First-principles data

| Crystal | Symmetry | System | Method | Volume [Å³/atom] |
|---|---|---|---|---|
| Ti2CuAl2 | #107 | biaxial ε∥ = -2%, (001) plane | r2SCAN | 14.7 |
| Fe5Si7 | #107 | biaxial ε∥ = -1%, (001) plane | PBEsol | 12.3 |